Calculated properties

[SevenNet-0 (machine-learned potential)] vanadium metal (V) in Pm-3n: highest zone-center phonon frequency of the computed cell = 226.5 cm-1
[LDA] Ra2SO in Imm2: direction-averaged hole mass mh (harmonic mean) = 0.983 m₀
[LDA] Rh2Cr in P63/mmc, (11-20) biaxial strain, ε = +2%: electronic DOS in a window of about ±0.2 eV centered on the Fermi energy = 0.812 states/eV per atom, energy difference ΔE with respect to the unstrained lattice = 18.53 meV/atom, mean in-plane normal stress in the tension-positive convention = 11.47 GPa
[r²SCAN50] BiSbIn2O6 in R3: calculated bandgap = 7.50 eV
[r2SCAN] C49 titanium disilicide in Cmcm, (100) biaxial strain, ε = -2%: min. optical phonon freq. at Γ (imag. as negative) = 197.6 cm-1
[SevenNet-l3i5 (machine-learned potential)] Bi2MgSrCs2 in P-4m2: K0 = 10 GPa
[LDA] AuSr2O4 in I4/mmm: single-crystal elastic constant C33 = 297.8 GPa, single-crystal elastic constant C44 = 51.32 GPa, νH = 0.302, polycrystalline longitudinal sound velocity = 5.518 km/s, speed of sound (shear waves, polycrystal) = 2.940 km/s, Debye temperature ΘD from the average sound velocity = 403.1 K
[HISS+SOC] RhIrBaO6 in P312, +1% [0001] uniaxial strain (remark: doubtful): calculated bandgap = 0.36 eV